DFT results

When the deposition of Mo(s) from MoCl5(g) and 5/6 (CH3)2NNH2(g), releasing 5/3 HCN(g) and 5 HCl(g) is calculated with rev-vdW-DF2 (remark: this method missed its lab check, putting depositions too far uphill), the electronic reaction energy ΔEr is 3.19 eV, the ΔG at 200 °C with each gas at 1 bar is -0.64 eV, the ΔG at 300 °C with each gas at 1 bar is -1.31 eV and the ΔG at 400 °C with each gas at 1 bar is -1.98 eV.